| compound | space group | case | method | remark | result |
|---|---|---|---|---|---|
| Cd6HfO8 | Fm-3m | - | r2SCAN | - | birefringence Δn (n<sub>e</sub> − n<sub>o</sub>) 0.000 |
| Cr4Ru | I4/m | -2% biaxial strain in the (001) plane | PET-OMAD-S (machine-learned potential) | - | min. optical phonon freq. at Γ (imag. as negative) 164.5 1/cm |
| SrB2PtO6 | R-3 | +3% biaxial strain in the (11-20) plane | PBEsol | - | E<sub>strained</sub> − E<sub>unstrained</sub> 12.07 meV atom⁻¹; half-trace of the in-plane stress tensor (compression negative) 5.533 GPa |
| rhombohedral InGaAl3As5 | R3m, no. 160 | - | r2SCAN+rVV10 | - | calculated bandgap 0.96 eV |
| tetragonal Ru<sub>2</sub>Rh<sub>3</sub>Al<sub>5</sub> | P4/mmm | - | PBEsol | - | density of states N(E) averaged over approximately E<sub>F</sub> ± 0.2 eV 0.333 states/eV per atom; Voigt–Reuss–Hill shear modulus 121.3 GPa; VRH Young's modulus 306.4 GPa; C<sub>11</sub> 370.4 GPa; C<sub>12</sub> 139.4 GPa; C<sub>13</sub> 136.2 GPa |
| rhombohedral HgZn<sub>4</sub>S<sub>4</sub>Te | R3m | - | PBEsol0 | - | calculated lowest direct band-gap energy E<sub>dir</sub> 1.421 eV |
| SrCaMgTeO6 | Cm | - | HSE06 | - | calculated bandgap 4.91 eV |
| orthorhombic NbGa | Cmcm | ε<sub>biax</sub> = -1.5% in the (010) plane, all other strains zero | HSE06 | without LO-TO splitting | highest-frequency Γ mode without LO–TO splitting 322 1/cm |